Within r2SCAN on HSE06 geometries, Si on the Zr site adjacent to N on the O site (SiZr–NO) in monoclinic ZrO2 in P21/c, monoclinic (charge +2, spin 1/2, on the O site with 3 Zr at a mean 2.09 Å, about C1 symmetry, nucleus: Zr with 6 O at 2.05 to 2.28 Å and 1 N at 2.24 Å, 2.24 Å from the atom with the most spin) (remark: the isotropic part is numerically unsure by about 3 MHz; the isotropic part lacks core polarization; in a test radical the isotropic part was over 25% off the all-electron value) is found to have an isotropic ⁹¹Zr hyperfine coupling a of 7.03 MHz. Within PBEsol on HSE06 geometries, Ti on the Hf site adjacent to Al on the Hf site (TiHf–AlHf) in HfZrO4 in Pc, monoclinic (polar orthorhombic phase, Hf and Zr in alternate (001) planes, charge 0, spin 1/2, about C1 symmetry, nucleus: Zr with 7 O at 2.05 to 2.34 Å, 3.57 Å from the atom with the most spin) (remark: a lower, rearranged state exists; the isotropic part is numerically unsure by about 3 MHz; the isotropic part lacks core polarization) is found to have an isotropic ⁹¹Zr hyperfine coupling a of 2.90 MHz.